Simulation summary

We ran rev-vdW-DF2 on the reaction HfCp(NH)Cl* → HfCpNCl* + H* on Hf/N-terminated HfN(100) (remark: the barrier may be too low, as DFT didn't follow the whole path) and found that its transition-state N–H bond length for the bond being broken is 1.41 Å, its transition-state imaginary-mode wavenumber with immobile slab atoms, sign dropped is 1390 cm⁻¹, its total net Bader charge of the adsorbed species in the TS geometry is -0.93 e and its ZPE(TS) − ZPE(reactant state) is -0.12 eV.
When the reaction NH2* → NH* + H* on Al-terminated NiAl(100) is calculated with rev-vdW-DF2, the transition-state N–H bond length for the bond being broken is 1.60 Å, the transition-state imaginary-mode wavenumber with immobile slab atoms, sign dropped is 1309 cm⁻¹, the total net Bader charge of the adsorbed species in the TS geometry is -1.85 e and the ZPE(TS) − ZPE(reactant state) is -0.23 eV.
When the reaction CHNH* → HCN* + H* on Pt(111) is calculated with rev-vdW-DF2, the transition-state N–H bond length for the bond being broken is 1.45 Å, the transition-state imaginary-mode wavenumber with immobile slab atoms, sign dropped is 1174 cm⁻¹, the total net Bader charge of the adsorbed species in the TS geometry is -0.14 e and the ZPE(TS) − ZPE(reactant state) is -0.23 eV.
We ran rev-vdW-DF2 on CH₃NH₂(ads) → CH₃NH(ads) + H(ads) on Si-terminated Mo₅Si₃(110) and found that its transition-state N–H bond length for the bond being broken is 1.44 Å, its transition-state imaginary-mode wavenumber with immobile slab atoms, sign dropped is 1191 cm⁻¹, its total net Bader charge of the adsorbed species in the TS geometry is -0.24 e and its ZPE(TS) − ZPE(reactant state) is -0.17 eV.